First-principles data

DFT-r2SCAN predicts that ordered In0.5Ga0.5O in I4mm, #107 has a ρ_calc of 5.72 g/cm3, an energy relative to the most stable decomposition products of 113 meV per atom and an E_coh of 4.31 eV/atom.